DFT results

* ScF3(100) at its fivefold site, reaction Sc* + 3 F* + 3 HCOOH(g) → Sc vacancy + Sc(HCOO)3(g) + 3 HF(g) at a top Sc atom (originally bonded to 5 F), 1.62 nm² cell: ωB97M-V//r2SCAN+rVV10 (remark: r2SCAN+rVV10 missed its lab check on which materials etch; the vacancy's form may be peculiar to r2SCAN+rVV10) energy change of the overall reaction per etched atom 5.03 eV
* cyclo[CH2CH2CHCHCH] in the adsorbed state on the silicon-terminated (10-11) facet of the hexagonal polymorph of MoSi2: rev-vdW-DF2 d_min(C–Si), adsorbate C to surface Si 1.92 angstrom, longest carbon-carbon bond length in the adsorbate 1.57 angstrom
* intermediate (IM) on the aqueous-phase pathway for Al–O bond breaking by H3PO4 in the Al(OH)F(H2O)-OAl(OH)2(H2O) cluster model of Al2O3, 3 further explicit waters, etchant at 1 mol/L, a path on which the metal first binds the new group; at this point: with the bond whole and a new group other than water on the metal: B3LYP-D4/C-PCM Al–O_LG distance (LG: leaving group) 1.892 angstrom
* gas-phase dissociation ZnEt(NEt2)⁺ → ZnEt⁺ + NEt2: ωB97M-V//ωB97X-D3(BJ) (remark: not checked against measurements) D(0 K) 2.86 eV
* monoclinic ZrO2 (P21/c), coherent with the (001) plane of the polar phase at +3% biaxial strain, in its own most stable orientation: r²SCAN (remark: not checked against measurements) calculated band gap Eg 4.22 eV
* intermediate of the gas-phase reaction Si(CH3)3(N(CH3)2) + Si(NH2)4 → Si(CH3)3(NH2) + Si(NH2)3(N(CH3)2), singlet, with both the old and the new bonds; second reactant: a molecular model of an amino group; surface modeled: silicon nitride: ωB97M-V//ωB97X-D3(BJ) (remark: not checked against measurements) enthalpy relative to the separated reactants at 298 K 95.8 kJ mol⁻¹
* Si dangling bond (backed by three N) with added S near the interface of SiO2 on Si3N4, within non-crystalline Si3N4, 2.0 Å from interface no. 1: HSE06 (remark: one site in one model; a lower structure may be missing; this method missed its lab check) (0/-1) charge transition level above the VBM of amorphous Si3N4 1.49 eV
* 3C-SiC [F-43m], Ti on Si's site, in its lowest form at each charge: r²SCAN (remark: not checked against measurements) relaxation volume ΔV_rel of the 0 charge state 5.3 Å^3, strain derivative of the formation energy in charge state 0 under tensile biaxial strain in the (001) plane -102 meV/%, strain derivative of the defect formation energy under uniaxial tension along [110], charge state 0 -54 meV/%
* Ta(NtBu)(NEt2)3 adsorbed on amorphous InGaZnO4 with 6.9 OH per nm², molecularly adsorbed at 0.43 per nm²: HSE06-D3//r2SCAN+rVV10 (remark: not checked against measurements; one small patch, and a learned potential made the glass; the surface is metastable, as it has a lower form; a bond of the surface opens) binding energy to the surface (negative if bound) -1.57 eV
* polar orthorhombic (Pca21) ZrO2 with Sr on 6.25% of the cation sites and compensating vacancies on 3.12% of the O sites, stress-free, one quasi-random Zr30Sr2O62 cell, uniform polarization reversal with oxygen crossing the cation planes, through Pbcm: PBEsol (remark: the same calculation in r2SCAN+rVV10 missed its lab check; real films switch at far lower fields) intrinsic Ec from the steepest slope of the path (forward) 15.5 MV/cm, intrinsic Ec from the steepest slope of the path (backward) 15.5 MV/cm
* gas-phase reaction [BBr3]2 → 2 BBr3: ωB97M(2)//PBE0-D3(BJ) (remark: not checked against measurements; the dimer is a loose pair) dissociation enthalpy (T = 298 K) 9.4 kJ mol⁻¹
* amorphous SiO2 with 2.1 OSiMe3 and 2.1 OH per nm², recoil ejection of CH3 from the surface, center-of-mass impulse on CH3 along the outward normal, with its C atom 0.92 Å below the highest atom and 1 C-Si bond to the substrate, cell area 1.45 nm², T = 0 K: PBEsol on r2SCAN geometries (remark: not checked against measurements; a learned potential made the glass) unrelaxed binding energy of CH3 (cost of removal as a neutral unit, all atoms fixed) 4.60 eV
* aqueous cleavage of the Si-N bond of Si(NH2)3-NH2 (a cluster model of silicon nitride) by H2O2 (keeping its O-O bond), 3 extra explicit H2O, [etchant] = 1 M, associative pathway: LC-ωPBE-D3(BJ)/SMD//B3LYP-D4 (remark: this method missed its lab check; the change with temperature is unreliable; ωB97M-V's Si-N barriers are far below those from measured etch rates) log10 of the pseudo-first-order Eyring rate constant per bond in s⁻¹ at 80 °C and 1 mol/L etchant 3.9
* silicon [Fd-3m, no. 227], substitutional In on the Si site at a perfect 60° dislocation, Burgers vector 1/2⟨110⟩, line along ⟨110⟩, glide plane (111), core structure: glide set, with a 5/7 ring and its core atoms paired along the line, one defect per 15.4 Å of line: r²SCAN (remark: this method missed its lab check; the clean dislocation would itself be charged) segregation energy to the dislocation for charge state -1, sign chosen so that positive means attraction 1.21 eV
* C54 TiSi2(001) / 15.4 O atoms per nm² / bcc Mo(110) junction, order: bottom to top, matched surface cells: 4:11, maximum strain: 2%, rotation of close-packed rows from the preceding crystal's: 13°, axis convention: a < b < c: PBEsol (remark: the same calculation in r2SCAN missed its lab check; an idealized interface; the parted faces rebuild; a lower structure may exist) W_sep,min 0.81 J/m^2
* C substituting for Si close to the interface between SiO2 and 4H-SiC(1-100), 2.8 Å into the 4H-SiC from interface 1, at a site bonded to 4 C, Fermi level at the VBM of 4H-SiC, against graphite and Si: r²SCAN (remark: one site in one model; not checked against measurements) formation energy (q = 0) 4.18 eV, formation energy (q = -1) 7.09 eV